Simulation summary

At the HSE06 on r²SCAN geometries level, an H atom (neighbours Zn at 1.72 Å (which has 3 O), In at 1.95 Å (4 O); nearest O at 2.62 and 2.63 Å) at an O vacancy holding one H (charge +1; as H on metal; the missing O was bonded to 2 In and 1 Zn; nearest metals Zn at 1.9 Å, In at 2.1 Å, In at 2.3 Å, Ga at 3.2 Å and Ga at 3.3 Å) in amorphous InGaZnO₄ cooled from the melt at 270 K/ps (remark: such values missed their lab check, which had only other elements; a learned potential made the glass) shows a ²H NMR quadrupolar coupling parameter C_Q of 0.059 MHz and a η (EFG) of 0.15.